First-principles data

r2SCAN run on SrSn2Bi2 [R-3m] finished: cell volume per atom = 35 Å^3/atom
PBEsol run on kagome metal CsTi3Bi5 finished: intrinsic resistivity at 300 K = 26 μΩ-cm
HSE06 run on Sn6Ge7Te10S3 [R3] finished: calculated direct band gap = 0.81 eV
r2SCAN run on ordered Mg0.5Zn0.5S [P3m1], (11-20) facet finished: valence band maximum below the vacuum level = 6.4 eV
r2SCAN+rVV10 run on Na6CaPdSc2O8 [P-1] finished: formation energy from the elements = -2.3 eV atom⁻¹
r2SCAN run on ordered Hf0.25Ti0.75O2 [P-1] finished: calculated density = 6.09 g/cc, formation energy with respect to competing phases = 50 meV/atom, energy of cohesion = 6.99 eV atom⁻¹
rev-vdW-DF2 run on GaSbSeS2 [Cmc2_1] finished: cell volume per atom = 25 Å^3/atom
r2SCAN run on Fe3Ni [R-3m], (02-21) facet finished: surface formation energy = 2.4 J m⁻²
r2SCAN run on YB4 [P4/mbm] finished: magnetic moment per atom = 0.0 μB/atom
r2SCAN run on tetragonal W5Si3 finished: pressure derivative of the highest zone-centre vibrational frequency = 3.25 cm⁻¹ per GPa, Gruneisen parameter of the highest-frequency Gamma-point phonon = 1.79, pressure derivative of the highest Raman-active phonon frequency = 3.25 cm⁻¹ per GPa, lowest mode Grüneisen parameter among Γ-point phonons above 50 cm⁻¹ = 0.55, hydrostatic bulk modulus = 270 GPa, highest zone-centre vibrational wavenumber excluding the longitudinal-optical (LO) shift = 490 cm^-1
r2SCAN run on W2RhPt3 [Pmm2] finished: shear elastic modulus = 155 GPa, Young's modulus = 399 GPa
DD-r2SCANH with spin-orbit coupling run on K3BiTe3 [P2_13] finished: offset of the lowest direct gap above the band gap computed with DD-r²SCANH = 0.08 eV